First-principles data

Compound  Symmetry  System  Functional  Remark  Net spin on the atom (in its Voronoi cell) [electrons]
4H-SiC  P63mc  Nb on Si's site, 4H polytype, charge -1, spin 1, on the quasi-cubic site of Si, about C3v symmetry, nucleus: Si with 4 C at 1.84 to 1.92 Å, 2.9 Å from the atom with the most spin, mean of 3 alike  PBEsol on HSE06 geometries  -  0.046
wurtzite GaN  P63mc  interstitial Pt, charge +3, spin 1/2, about C1 symmetry, nucleus: Ga with 4 N at 1.89 to 1.99 Å and 1 Ga at 2.73 Å, 3.94 Å from the atom with the most spin  PBEsol on HSE06 geometries  this charge is never the stable one  0.015
m-zirconium dioxide  -  defect pair of a substitutional Cl impurity at the O site and a substitutional Ta impurity at the Zr site, charge +1, spin 1/2, on the O site with 3 Zr at a mean 2.09 Å, about C1 symmetry, nucleus: Zr with 7 O at 2.05 to 2.26 Å, 3.49 Å from the atom with the most spin  DD-PBE0 on HSE06 geometries  -  0.009
rutile stannic oxide  P4_2/mnm, no. 136  substitutional Cd impurity at the Sn site, charge 0, spin 1, about D2h symmetry, nucleus: Sn with 6 O at 2.05 to 2.07 Å, 2.05 Å from the atom with the most spin, mean of 8 alike  PBEsol on HSE06 geometries  -  0.000